- SiO$_2$ (silica) [P3$_1$21], α-quartz type, under purely uniaxial tensile stress along [2$\bar{1}$$\bar{1}$3]: HSE06 on r2SCAN geometries (remark: the same calculation in r2SCAN missed its lab check; the indices depend on the axes' setting, which may be turned 180° about c from the usual one) theoretical tensile strength (estimated at the strain of the r2SCAN stress peak) 54.9 GPa
- Si [Fd-3m], ordered alloy with Sb on 1 of 16 Si sites, neutral Si15Sb cell of symmetry F-43m, in tension along [111], other stresses relaxed: r2SCAN (remark: not checked against measurements; earlier instabilities weren't tested) ideal tensile strength (first maximum of the true stress) 16.6 GPa, ε$_{eng}$ at peak tensile stress 16.2 %, change in ideal tensile strength relative to the pure host -22.5 %
- RuAl (ruthenium aluminide) [Pm$\bar{3}$m], under [111] uniaxial tensile stress: r2SCAN (remark: this method missed its lab check; run without spin, though a magnetic state lies lower at the highest stress; in r2SCAN an instability sets in before the peak) ideal tensile strength (first maximum of the true stress) 24.7 GPa, theoretical strength as a fraction of the modulus of elasticity E 0.074
- Pb segregated to a substitutional site at the Σ5 (310)[001] STGB in fcc Cu, lead at an areal density of one atom per 0.20 nm² of interface, tensile loading normal to the interface at 0 K, no transverse strain allowed, 40-site bicrystal with a minimum width of 3.6 Å and interfaces 12 Å apart: PBEsol (remark: not checked against measurements; usually a few % past an instability) ideal tensile strength (maximum normal stress) 12.9 GPa
- PtAl$_2$ (platinum dialuminide) [Fm$\bar{3}$m], CaF2 prototype, tensile axis ∥ [100], all other σ$_{ij}$ = 0: r2SCAN (remark: this method missed its lab check; in r2SCAN an instability sets in before the peak) ideal tensile strength (first maximum of the true stress) 39.0 GPa, theoretical strength as a fraction of the modulus of elasticity E 0.390
- Σ5 (210)[001] symmetric tilt grain boundary in fcc Ir, tension normal to the boundary at 0 K, lateral lattice fixed, 30-site bicrystal, minimum width 3.9 Å, boundary spacing 13 Å, 450 eV cutoff: RPBE (remark: not checked against measurements; a rearranged structure's, as it gave way in part first, so it may depend much on the loading steps; usually a few % past an instability) ideal tensile strength (maximum normal stress) 27.2 GPa
- Si3N4 [P63/m], β-Si3N4-type structure, in tension along [10-11], other stresses relaxed: r2SCAN (remark: this method missed its lab check) ideal tensile strength (first maximum of the true stress) 64.3 GPa, theoretical strength as a fraction of the modulus of elasticity E 0.194
- AlN (aluminum nitride) [P6$_3$mc], ordered In-for-Al substitution (1 per 8 Al sites), wurtzite, charge-neutral Al$_7$InN$_8$ supercell, space group P3m1, uniaxial tension along [0001], other stress components relaxed: PBEsol (remark: not checked against measurements; earlier instabilities weren't tested) ideal tensile strength (first maximum of the true stress) 35.7 GPa, ε$_{eng}$ at peak tensile stress 13.9 %, change in ideal tensile strength relative to the pure host -13.2 %
- ZnO [P63mc], wurtzite structure, in tension along [0001], other stresses relaxed: PBEsol (remark: the same calculation in r2SCAN missed its lab check) ideal tensile strength (first maximum of the true stress) 27.2 GPa
- GaN [P63mc], wurtzite structure, under a constant hydrostatic pressure of 8 GPa, in tension along [0001], other stresses relaxed, stress and strain counted from the hydrostatic state: RPBE (remark: not checked against measurements) ideal tensile strength (first maximum of the true stress) 35.8 GPa, ε$_{eng}$ at peak tensile stress 15 %
- GaAs [F-43m], ordered alloy with Sc on 1 of 8 Ga sites, neutral Ga7ScAs8 cell of symmetry F-43m, in tension along [111], other stresses relaxed: PBEsol (remark: not checked against measurements; earlier instabilities weren't tested) ideal tensile strength (first maximum of the true stress) 10.4 GPa, ε$_{eng}$ at peak tensile stress 15 %, change in ideal tensile strength relative to the pure host -18.7 %
- TiSi$_2$ (titanium disilicide) [Fddd], C54-type structure, setting with b < a < c, [110] tensile loading, remaining stresses relaxed to zero: RPBE (remark: the same calculation in r2SCAN missed its lab check) ideal tensile strength (first maximum of the true stress) 21.4 GPa
- BAs [F-43m], in tension along [100], other stresses relaxed: r2SCAN (remark: this method missed its lab check) ideal tensile strength (first maximum of the true stress) 52.5 GPa, theoretical strength as a fraction of the modulus of elasticity E 0.200
- Ge (germanium) [Fd$\bar{3}$m], relaxed [100] tensile loading at a fixed hydrostatic pressure of −2 GPa, stress and strain measured from equilibrium at that pressure: HSE06 on r2SCAN geometries (remark: not checked against measurements; a rough estimate, from a coarse k-mesh) theoretical tensile strength (estimated at the strain of the r2SCAN stress peak) 16.5 GPa
- LiNbO$_3$ (lithium niobate) [R3c], LiNbO$_3$-type, uniaxial tension along [10$\bar{1}$0], other stress components relaxed: HSE06 on r2SCAN geometries (remark: the same calculation in r2SCAN missed its lab check; the functionals may not fail in the same way) theoretical tensile strength (estimated at the strain of the r2SCAN stress peak) 8.27 GPa
- Al (aluminum) [Fm$\bar{3}$m], relaxed [100] tensile loading at a fixed hydrostatic pressure of 4 GPa, with the pressurized crystal as the stress and strain reference: r2SCAN (remark: not checked against measurements; in r2SCAN an instability sets in before the peak) ideal tensile strength (first maximum of the true stress) 19.3 GPa, ε$_{eng}$ at peak tensile stress 35 %